Computed values

NaC3O3N3H3Cl in #194 | r2SCAN + SOC | band gap E_g including spin-orbit coupling (r2SCAN): 4.75 eV
CsBaB3O6 in #150 | r2SCAN + SOC | band gap E_g including spin-orbit coupling (r2SCAN): 4.54 eV
YBi2InO6 in #14 | r2SCAN + SOC | band gap E_g including spin-orbit coupling (r2SCAN): 2.96 eV
CsSb2 in #12 | r2SCAN + SOC | band gap E_g including spin-orbit coupling (r2SCAN): 0.15 eV
Rb3Sr2TaO6 in #12 | r2SCAN + SOC | band gap E_g including spin-orbit coupling (r2SCAN): 3.93 eV
CsRbAuAs in #11 | r2SCAN + SOC | band gap E_g including spin-orbit coupling (r2SCAN): 0.97 eV
C12H33F12N6NaO12Si2 in #2 | r2SCAN + SOC | band gap E_g including spin-orbit coupling (r2SCAN): 4.90 eV
Rb3YAc2O6 in #12 | r2SCAN + SOC | band gap E_g including spin-orbit coupling (r2SCAN): 3.45 eV
CsTlY2Se4 in #187 | r2SCAN + SOC | band gap E_g including spin-orbit coupling (r2SCAN): 1.82 eV
C11H12N4O7S in #1 | r2SCAN + SOC | band gap E_g including spin-orbit coupling (r2SCAN): 1.88 eV
Sc(OH)3 in R-3 | r2SCAN + SOC | band gap E_g including spin-orbit coupling (r2SCAN): 5.70 eV
Ag2ScInO4 in #164 | r2SCAN + SOC | band gap E_g including spin-orbit coupling (r2SCAN): 1.25 eV
YAg2AsSe4 in P2/m | r2SCAN + SOC | band gap E_g including spin-orbit coupling (r2SCAN): 0.06 eV
Cs3KSb2O5 in #8 | r2SCAN + SOC | band gap E_g including spin-orbit coupling (r2SCAN): 3.25 eV
CsMgCd3As3 in #25 | r2SCAN + SOC | band gap E_g including spin-orbit coupling (r2SCAN): 0.85 eV
K3TlBr6 in #14 | r2SCAN + SOC | band gap E_g including spin-orbit coupling (r2SCAN): 2.17 eV